DFT results

Q: What does transition-state theory on r2SCAN+rVV10 give for the reaction O-H* + LaCp3 → O-La(C5H5)2* + CpH (LaCp3 = tris(cyclopentadienyl)lanthanum) at a full inhibitor layer of (dimethylamino)trimethylsilane (bound by SiMe3(NMe2) + H* → SiC3H9* + C2H7N; 2.5 per nm²) on non-crystalline HfO2 with 6.7 surface OH groups per square nanometer (1.19 nm² cell, gas at 10 Pa) (remark: not checked against measurements; one patch of a glass that a learned potential made; with estimated vibrations)?
A: The Arrhenius activation energy of the surface reaction starting from the adsorbed state at 250 °C is 2.01 eV, the log10 of the frequency factor for reaction of the adsorbed molecule in s⁻¹ at 250 °C is 11.5, the log10[k(250 °C)/s⁻¹] for the adsorbed precursor state reacting is -7.9, the decadic logarithm of the reverse reaction rate constant, k in s⁻¹, at 250 °C is 8.5 and the log10 of the reaction probability per impingement at T = 250 °C is -15.6.

Task: estimate the transition-state theory on optB88-vdW//r2SCAN+rVV10 result for bis(ethylcyclopentadienyl)ruthenium adsorbed on a full inhibitor layer of octylphosphonic acid (bound by OctPO3H2 → PC8H18O3* + ½ H2; 5.0 per nm²), less one molecule per cell, on clean TiN(100) surface (1.78 nm² cell) (remark: not checked against measurements; its electronic state is in doubt; with estimated vibrations).
Answer: 150 °C rate constant for desorption as the intact molecule, as log10(k/s⁻¹) 10.7 and 250 °C rate constant for desorption as the intact molecule, as log10(k/s⁻¹) 12.2

Task: estimate the RPBE//r2SCAN+rVV10 result for the reaction Ru(acac)3 → C15H20O6Ru* + H* (by C-H scission; Ru(acac)3 = tris(acetylacetonato)ruthenium) on bare W(110) (1.48 nm² cell) (remark: not checked against measurements).
Answer: E(adsorbed products) − E(separated reactants), with the surface annealed -1.20 eV

Task: estimate the r2SCAN+rVV10 result for bis(cyclopentadienyl)ruthenium adsorbed on amorphous SiO2 with 4.1 Si-CH3 per nm² (1.45 nm² cell) (remark: one patch of a glass that a learned potential made; the slab may have a lower form).
Answer: Δμ per cell on adsorption (positive for positive end outward) 0.01 e Å, zero-point correction to the adsorption energy, ΔE_ZPE 0.03 eV and ΔS_ads (harmonic, 250 °C, 1 bar) -158 J/(mol K)

Q: What does transition-state theory on rev-vdW-DF2//r2SCAN+rVV10 give for the reaction Hf(OiPr)4 → C12H27HfO4* + H* (by C-H scission; Hf(OiPr)4 = tetraisopropoxohafnium) at a full inhibitor layer of acetic acid (bound by AcOH → C2H3O2* + ½ H2; 6.7 per nm²) on pristine Cu(111) (1.48 nm² cell, gas at 10 Pa) (remark: not checked against measurements; a product has no bond to the surface, and might desorb; assumes that the H is carried off; the inhibitors move aside, over an unknown barrier; with estimated vibrations)?
A: The base-10 logarithm of the per-site net rate in s⁻¹ at 150 °C, assuming no competing reactions is -29.5, the base-10 logarithm of the per-site net rate in s⁻¹ at 250 °C, assuming no competing reactions is -24.6 and the base-10 logarithm of the per-site net rate in s⁻¹ at 350 °C, assuming no competing reactions is -21.2.

Q: What does transition-state theory on rev-vdW-DF2//r2SCAN+rVV10 give for the reaction Si(NCO)4 → Si(NCO)3* + NCO* at a full inhibitor layer of butanethiol (bound by BuSH → C4H9S* + ½ H2; 5.9 per nm²) on bare Mo(110) (1.54 nm² cell, gas at 10 Pa) (remark: not checked against measurements; from a constrained structure, not a true saddle; its electronic state is in doubt; the inhibitors move aside, over an unknown barrier; the top may be a constrained point on the way into the layer; with estimated vibrations)?
A: The log10[k(250 °C)/s⁻¹] for the adsorbed precursor state reacting is -22.8.

Task: estimate the transition-state theory on optB88-vdW//r2SCAN+rVV10 result for the reaction HfCp(NMe2)3 → Hf(C5H5)(NMe2)2* + NMe2* (HfCp(NMe2)3 = (cyclopentadienyl)tris(dimethylamido)hafnium) at a full inhibitor layer of 1-octanethiol (bound by OctSH → C8H17S* + ½ H2; 5.7 per nm²) on bare Ru(0001) (1.57 nm² cell, gas at 10 Pa) (remark: not checked against measurements; a structure isn't fully relaxed; a surface atom is drawn up, over an unknown barrier; from a constrained structure, not a true saddle; the inhibitors move aside, over an unknown barrier; with estimated vibrations).
Answer: log10[k(250 °C)/s⁻¹] for the adsorbed precursor state reacting -65.4

Q: What does r2SCAN+rVV10 give for the reaction Ru(chd)(CO)2* + H2 → Ru(chd)(CO)(H2)* + CO on hydroxylated monoclinic ZrO2(-111), with 4.5 bridging OH per nm², carrying the product of Ru(chd)(CO)3 → Ru(chd)(CO)2* + CO (1.33 nm² cell) (remark: not checked against measurements)?
A: The ΔE‡ (from the adsorbed state) is 1.41 eV, the ΔE‡ relative to the separated reactants is 1.30 eV, the reaction energy from the separated reactants to the adsorbed products is 1.01 eV, the reaction energy including product desorption, relative to the separated reactants is 1.39 eV and the gaseous product desorption energy is 0.37 eV.